Computed values

| formula | symmetry | case | functional | remark | result |
|---|---|---|---|---|---|
| tetragonal (P42/nmc) Hf0.5Zr0.5O2 with Ga on 6.25% of the cation sites and compensating vacancies on 1.56% of the O sites | - | stress-free, one quasi-random Hf15Zr15Ga2O63 cell | PBEsol | not checked against measurements | ε_∞ (mean) 5.31 |
| gaseous Ni(dmamp)2 | - | name: bis(1-dimethylamino-2-methyl-2-propoxo)nickel | binary-encounter-Bethe (BEB) theory on Hartree-Fock orbitals with an ωB97M-V threshold | not checked against measurements; Hartree-Fock's electronic state may differ from DFT's | total EI cross section (8 eV) 0.239 Å²; total EI cross section (10 eV) 0.603 Å²; total EI cross section (12 eV) 1.39 Å²; total EI cross section (15 eV) 3.96 Å²; total EI cross section (20 eV) 11.3 Å²; total EI cross section (30 eV) 23.5 Å² |
| two-atom system of uncharged H and Mg in free space | - | lowest electronic state found, spin-unrestricted | scalar-relativistic r2SCAN | - | twice the total spin projection (2S_z) at 0.25 Å 1; twice the total spin projection (2S_z) at 0.3 Å 1; twice the total spin projection (2S_z) at 0.35 Å 1; twice the total spin projection (2S_z) at 0.4 Å 1; twice the total spin projection (2S_z) at 0.45 Å 1; twice the total spin projection (2S_z) at 0.5 Å 1 |
| Mo(NH3)Br3 adsorbed on Mo/N-terminated β-Mo2N(001) | - | - | RPBE//rev-vdW-DF2 | the same calculation in rev-vdW-DF2 missed its lab check; some starts fell apart, so it may be short-lived | formation energy relative to Mo(s), HBr(g), NH3(g) and H2(g) -3.71 eV |
| methylated amorphous SiO2 (a model of SiOCH), with 2.8 Si-CH3 and 1.4 OH per nm² | - | reaction O-H* + Ru(tmm)(CO)3 → O-Ru(CO)3(tmm·H)* (Ru(tmm)(CO)3 = tricarbonyl(trimethylenemethane)ruthenium) at a full inhibitor layer of HCOOH (bound by HCOOH + OH* → CHO2* + H2O; 1.4 per nm²), less one molecule per cell,, 1.45 nm² cell, gas at 10 Pa | transition-state theory on ωB97M-V//r2SCAN+rVV10 | not checked against measurements; one patch of a glass that a learned potential made; the slab may have a lower form; with estimated vibrations | log10 of the first-order rate constant for reaction of the adsorbed species, in s⁻¹, at 250 °C -13.2 |
| two-atom system of uncharged Y and Tl in free space | - | lowest electronic state found, relative to the separate atoms | scalar-relativistic MP2 | not checked against measurements | E_int at R = 1 Å 277.1 eV |
| an NbOI2-type monolayer of NbOCl2 | - | at -4% biaxial strain, in a form with no polar shift, on the polar form's lattice | LDA | not checked against measurements; it has no polar well | total energy minus that of the polar form 0.0 meV per 8-atom cell |
| the gas-phase reaction cyclo[CH2CH2CH2CH2CH2] → cyclo[CH2CH2CH2CHCH] + H2 | - | - | r2SCAN+rVV10//PBE0-D3(BJ) | not checked against measurements | molar reaction enthalpy at 298 K 115.7 kJ mol⁻¹ |
| wurtzite ZnS alloyed with Mg at 8.33% of the cation sites | - | stress-free, one quasi-random Zn44Mg4S48 cell, single domain | r2SCAN+rVV10 | not checked against measurements | e33 0.25 C m⁻²; e31 -0.18 C m⁻²; e15 -0.14 C m⁻²; e31,f -0.26 C m⁻² |
| gaseous Ir(Me-amd)2 | - | name: bis(N,N'-dimethylacetamidinato)iridium | binary-encounter-Bethe (BEB) theory on Hartree-Fock orbitals with an ωB97M-V threshold | not checked against measurements; Hartree-Fock's electronic state may differ from DFT's | Maxwellian electron-impact ionization rate coefficient at T_e = 2 eV 2.4e-15 m³/s; Maxwellian electron-impact ionization rate coefficient at T_e = 3 eV 1.2e-14 m³/s; Maxwellian electron-impact ionization rate coefficient at T_e = 5 eV 5.9e-14 m³/s; Maxwellian electron-impact ionization rate coefficient at T_e = 10 eV 2.6e-13 m³/s |
| gaseous Si(OSiH3)3(OC(O)(CH3)) | - | - | ωB97X-D3(BJ) | - | molecular dipole moment 1.88 D |
| the gas-phase dissociation WBr3⁺ → WBr2⁺ + Br | - | - | ωB97M-V//ωB97X-D3(BJ) | not checked against measurements; a ground state's spin is unsure | dissociation energy (T = 0 K) 3.56 eV |
| bare Ru(0001) | - | reaction Hf(MeCp)2Me(OMe) → C14H19HfO* + H* (by C-H scission; Hf(MeCp)2Me(OMe) = methoxo(methyl)bis(methylcyclopentadienyl)hafnium) at a full inhibitor layer of butylphosphonic acid (bound by BuPO3H2 → PC4H10O3* + ½ H2; 5.7 per nm²), 1.57 nm² cell, gas at 10 Pa | transition-state theory on optB88-vdW//r2SCAN+rVV10 | not checked against measurements; a surface atom is drawn up, over an unknown barrier; from a constrained structure, not a true saddle; the final products' energy is unknown; the reference layer relaxed to a lower form; with estimated vibrations | log₁₀ of the net reaction rate per surface site (s⁻¹) at 150 °C, side reactions ignored -84.6; log₁₀ of the net reaction rate per surface site (s⁻¹) at 250 °C, side reactions ignored -69.3; log₁₀ of the net reaction rate per surface site (s⁻¹) at 350 °C, side reactions ignored -58.9 |
| Si dangling bond (two Si and one O back bonds) near the interface of HfO2 on Si(001) with a SiO2 interlayer | - | 0.5 Å into the Si from interface 4, the lower (001) face of Si against SiO2, total charge 0, reaction: among the atoms of Si-H + HF, a step that breaks Si-H, O-H and Hf-F and forms Si-F, Hf-H and H-H | RPBE | one path at one site in one model; a more direct path may be much lower; not checked against measurements | reverse energy barrier 2.41 eV |
| reaction Rh(EtCp)(chd)* → Rh(chd)* + (EtCp)* on Rh(211) | - | chd: 1,3-cyclohexadiene | rev-vdW-DF2 | this method puts whole depositions too far uphill | reaction energy relative to isolated adsorbed species, without coadsorbate interactions -1.62 eV |
| gas-phase dissociative ionization e⁻ + InMe2(hfac) → InMe2⁺ + hfac + 2 e⁻ | - | hfac: hexafluoroacetylacetonato | B2GP-PLYP-D3(BJ)//ωB97X-D3(BJ) | not checked against measurements | thermodynamic threshold energy at 0 K 10.43 eV |
| a free-standing (110) film of 5 cation layers cut from polar orthorhombic (Pmn21) HfO2 | - | indexed on a 3.4 × 5.1 × 3.8 Å cell, with 2 × (O replaced by NH) on each face per 47 Å² cell | LDA on r2SCAN+rVV10 geometries | not checked against measurements | surface energy (mean of both faces, relative to the crystal and free NH3 and H2O at 0 K) 2.23 J m-2; E − E_ref (ref.: bulk monoclinic P21/c with isolated NH3 and H2O at 0 K) 751.6 meV per cation; relative energy of the parent bulk polymorph, referenced to bulk monoclinic P21/c 101.0 meV per cation; ΔE_rxn of the bare slab with NH3, evolving H2O, per O exchanged for NH (negative if exothermic) 0.954 eV |
| Mo(110) (clean surface) | - | reaction MoO2Br2 → MoO2Br* + Br* at a full inhibitor layer of acetylacetone (enol) (bound by Hacac → C5H7O2* + ½ H2; 3.3 per nm²), 1.54 nm² cell, gas at 10 Pa | transition-state theory on optB88-vdW//r2SCAN+rVV10 | not checked against measurements; from a constrained structure, not a true saddle; the adsorbed precursor is ionized, so this holds only at about one per cell; the inhibitors move aside, over an unknown barrier; the top may be a constrained point on the way into the layer; with estimated vibrations | log₁₀ of the net reaction rate per surface site (s⁻¹) at 250 °C, side reactions ignored -16.0; log₁₀ of the net reaction rate per surface site (s⁻¹) at 400 °C, side reactions ignored -12.7; log₁₀ of the net reaction rate per surface site (s⁻¹) at 550 °C, side reactions ignored -10.5 |
| exchange reaction ZrF4(g) + Al(C2H5)3(g) → Zr(C2H5)F3(g) + Al(C2H5)2F(g) | - | - | ωB97M-V//ωB97X-D3(BJ) | not checked against measurements | ΔH of reaction at 298 K 16.4 kJ mol⁻¹; ΔG_r at 1 bar and 100 °C 3.5 kJ mol⁻¹; ΔG_r at 1 bar and 200 °C 0.3 kJ mol⁻¹; ΔG_r at 1 bar and 300 °C -2.9 kJ mol⁻¹; ΔG_r at 1 bar and 400 °C -6.1 kJ mol⁻¹ |
| non-crystalline In–Ga–Zn oxide with [In]:[Ga]:[Zn] = 1:1:2 | - | interstitial H (charge 0; as H on metal; nearest metals Zn at 1.8 Å, Zn at 2.4 Å, Zn at 2.4 Å, Zn at 2.7 Å and Zn at 3.1 Å) | LAK on r2SCAN geometries | not checked against measurements; a learned potential made the glass; this form is never the stable one in HSE06 | RMS field spread σ_B of the whole In, Ga and H EPR hyperfine pattern about its center of gravity 17.3 mT; second-moment width √M_2 of the full In, Ga and H ESR hyperfine envelope omitting the nucleus with the largest share of M_2 3.7 mT; PR_spin (fraction of cell, ≈160 atoms) 0.036 |
| a-InGaZnO4 (low density, 5.53 g/cc) | - | O vacancy holding one H (charge 0; as H on metal; the missing O was bonded to 1 In, 1 Ga and 1 Zn; nearest metals Zn at 1.8 Å, In at 2.4 Å, Ga at 2.8 Å, In at 3.2 Å and Zn at 3.4 Å) | HSE06 | not checked against measurements; a learned potential made the glass; it may ionize in a larger cell | energy above the average of the two neighbouring charge states (positive values indicate a form that is never stable) 0.57 eV |
| TaCoSi | Pnma | r2SCAN structure, axes b < a < c | LAK | - | areal ballistic conductance for transport normal to the (001) plane 0.134 ×10¹⁵ S/m²; areal ballistic conductance for transport normal to the (100) plane 0.115 ×10¹⁵ S/m²; areal ballistic conductance for transport normal to the (010) plane 0.173 ×10¹⁵ S/m²; areal ballistic conductance for transport normal to the (110) plane 0.160 ×10¹⁵ S/m²; areal ballistic conductance for transport normal to the (101) plane 0.126 ×10¹⁵ S/m²; areal ballistic conductance for transport normal to the (011) plane 0.165 ×10¹⁵ S/m² |
| CaRu2P2 | #139 | r2SCAN structure | PBEsol | - | (ρ₀λ)_a, constant mean free path 21.6 ×10⁻¹⁶ Ω m²; ρλ along the c axis at constant λ 14.1 ×10⁻¹⁶ Ω m²; resistivity scaling figure of merit ρλ (constant-λ approximation, from orientation-averaged σ) 18.4 ×10⁻¹⁶ Ω m² |
| Al0.25Ga0.75N/Si3N4 heterostructure formed on the polar surfaces of Al0.25Ga0.75N | - | N atom (bonded to 1 H at 1.01 Å and 2 Si at 1.68 to 1.72 Å; 3.6 Å from the defect's centre; 3.2 Å into the amorphous Si3N4 from the interface at the metal face (0001) of Al0.25Ga0.75N) at an N vacancy (charge +1; 3.4 Å into the amorphous Si3N4 from the interface at the metal face (0001) of Al0.25Ga0.75N) in a stack | r2SCAN ΔSCF on HSE06 geometries | atoms' shifts narrowly missed their lab check; one small model of the interface | defect-induced shift in the N 1s binding energy of the same atom 0.29 eV |